Simulation summary

(11-20) hexagonal Sc2OSSe surface in P63mc, film thickness 5.3 Å / DFT-LDA / ionization energy 5.24 eV
(11-20) rhombohedral sodium yttrium sulfide NaYS2 surface in R-3m, film thickness 4.0 Å / GGA-PBE / surface formation energy 0.63 J/m²